Computed values

We ran PBEsol+SOC on LaMn₂GeSi (I4mm) (+1.5% equibiaxial strain in (001)) and found that its net magnetization is 0.71 Bohr magnetons per atom.
When CoCu (R-3m) (10 GPa) is calculated with LAK, the density of states within about 0.2 eV of the Fermi energy is 0.438 states/eV per atom, the Fermi-surface average of vF is 5.828 10⁵ m/s, the spin polarization P close to the Fermi level is -43.15 % and the largest single-site spin moment (m_max) is 1.926 μB.
We ran N12 on CdZn₃S₃Te (R3m) (remark: without LO-TO splitting) and found that its highest optical phonon frequency at Γ is 288 cm⁻¹.
We ran LAK on NaSbO₃ (Cmcm) ([010] axis strained uniaxially by +2%) and found that its conduction-band effective mass is 0.42 m0.
We ran GAM on Ag₄TeSeS₆ (P1) and found that its absorption edge at α = 10 μm⁻¹ is 2.373 eV, its reflectance R at λ = 589 nm is 26.43 %, its index of refraction n for 589 nm light is 3.105, its optical extinction coefficient at a wavelength of 589 nm is 0.174, its index of refraction n for 193 nm light is 2.138 and its optical extinction coefficient at a wavelength of 193 nm is 1.095.
We ran PET-OMAD-S (machine-learned potential) on CaAg₂Ga₃ (P6/mmm) and found that its lowest zone-centre optic mode frequency (negative when imaginary) is 19.22 cm⁻¹.
We ran PBEsol+DMFT on HfMnCoPt (Pmmm) (on the lattice of VMnCoPt) and found that its largest lasting magnetic moment of any d shell in the paramagnetic regime is 1.863 μB and its maximum equal-time d-shell moment is 2.545 μB.
We ran DFT-PBEsol on ZrAuPb (Pnma) (with the lattice vectors of ZrAuSn) and found that its density of states within about 0.4 eV of the Fermi energy is 0.416 states/eV per atom.